AM05 predicts that the (100) surface of MoSi2-type Ti2Pd (I4/mmm) (7.7 Å film) (remark: doubtful: it includes the strain energy of another functional's geometry) has a surface energy σ of 2.47 J/m^2.

PBEsol predicts that the (010) surface of In2GaP3 (indium gallium phosphide) (Imm2, #44) (t_film = 12.1 Å) has a mean nearest-neighbour (NN) spacing of 2.423 angstrom, a film thickness measured between the outermost atomic centers of 10.41 angstrom and a shortest nearest-neighbor distance of 2.361 angstrom.

r2SCAN predicts that ordered Sn0.25Si0.75O2 (C2/m, #12) has an average volume per atom of 8.8 Å³ per atom.

PBE predicts that the ordered GaP0.8As0.2(100) surface (Imm2, #44) (t_film = 7.9 Å) has a CBM depth below vacuum of 4.02 eV.